Computed values

## rock-salt VN (space group Fm-3m)
PET-OMat-S (machine-learned potential) results
formation energy: -1.04 eV per atom
experimental value: formation enthalpy -217 kJ/mol (cubic)

## TaRuSi (space group P-6m2)
RPA@r2SCAN results
formation energy: -0.50 eV per atom